Q: What does r2SCAN meta-GGA give for hexagonal Ba₂Rh₃In intermetallic (P6₃/mmc)?
A: The net magnetization is 0.00 Bohr magnetons per atom.

Task: estimate the HSE06 hybrid DFT result for orthorhombic CuBSeS (I2₁2₁2₁).
Answer: computed direct gap E_g^dir 2.58 eV

Q: What does r2SCAN meta-GGA give for monoclinic Nb₈AsSe (P2₁/m)?
A: The net magnetization is 0.00 Bohr magnetons per atom.

Task: estimate the r2SCAN meta-GGA result for NaCaErF6 (P3).
Answer: ΔE_f -4.12 eV/atom